Computed values

## Rh7Ga (Fm-3m), neutral Ga vacancy, 32-atom cell
DFT (PBEsol) results
N(E) within ~0.4 eV of E_F: 1.107 states/eV per atom

## FeNiZn2 (P4/mmm)
DFT (PBEsol) results
N(E) within ~0.4 eV of E_F: 0.585 states/eV per atom
spin polarization P close to the Fermi level: -39.07 %
highest spin moment of any atom: 2.356 μ_B

## Pt3Pd5 (R-3m, no. 166)
DFT (r2SCAN) results
N(E) within ~0.4 eV of E_F: 1.565 states/eV per atom

## Nb3Ir (Pm-3n, no. 223)
LDA (VWN) results
N(E) within ~0.4 eV of E_F: 0.785 states/eV per atom